## Mg6Sb3As (Cm)
DFT-PBEsol results
average distance from Sb to its 7 nearest neighbors: 2.931 Å
average distance from As to its 7 nearest neighbors: 2.833 Å